Calculated properties

| Crystal | Space group | Case | Functional | Remark | Result |
|---|---|---|---|---|---|
| monoclinic F1 O4 P1 Ti1 | C2/c | negative charge carriers (e⁻) | HSE06 with spin–orbit coupling | - | Seebeck coefficient (1e+18 cm⁻³ doping, 300 K) -674 uV/K; Seebeck coefficient (1e+19 cm⁻³ doping, 300 K) -476 uV/K; Seebeck coefficient (1e+20 cm⁻³ doping, 300 K) -283 uV/K; Seebeck coefficient (1e+21 cm⁻³ doping, 300 K) -117 uV/K |
| hexagonal gadolinium manganese aluminum sulfide Gd3MnAlS7 | P63 | at 300 kelvin | DFT-r2SCAN | - | lattice thermal conductivity 1.8 W/(m K); lattice contribution to thermal conductivity in the isotopically pure limit 1.8 W/(m K); phonon thermal conductivity κ_ph in grains of size 100 nm 1.2 W/(m K); lattice thermal diffusivity α_L 0.99 mm²/s; volumetric specific heat at constant volume 1.78 MJ/(m³ K); heat-capacity-weighted mean anharmonic linewidth relative to frequency (%) 2.4 |
| YPdGa | Pnma | - | DFT-r2SCAN | - | root-mean-square displacement of Y along one axis at 0 K 0.042 Å; root-mean-square displacement of Pd along one axis at 0 K 0.041 Å; root-mean-square displacement of Ga along one axis at 0 K 0.044 Å |
| W5N6 | P63/mcm | - | DFT-r2SCAN | without LO-TO splitting | highest optical phonon frequency at Γ 713 cm⁻¹ |
| rhombohedral gallium chromium fluoride GaCrF6 | R-3 | at 300 kelvin | r2SCAN+U | - | lattice thermal conductivity along the a axis within a single 100 nm grain 8.1 W/(m K); lattice thermal conductivity κ_L of an individual 100 nm crystallite along the b axis 8.1 W/(m K); c-axis κ_ph within one 100 nm crystallite 12 W/(m K) |
| orthorhombic niobium phosphide Nb2P5 | Pnma | - | DFT-r2SCAN | - | enthalpy of formation -0.64 eV/atom |
| InI | Cmcm | - | r2SCAN+rVV10 | - | highest phonon frequency ω_max 110 cm⁻¹; highest zone-center longitudinal optical phonon frequency 110 cm⁻¹; average phonon frequency ⟨ω⟩ 56 cm⁻¹; Debye temperature from the mean phonon frequency 108 K; maximum phonon gap width Δω_max 0 cm⁻¹; vibrational zero-point energy 10.4 meV/atom |
| triclinic Cu2 S3 Se1 Sn1 Zn1 | P1 | - | DFT-r2SCAN | - | calculated direct gap E_g,dir with spin-orbit coupling included 0.37 eV |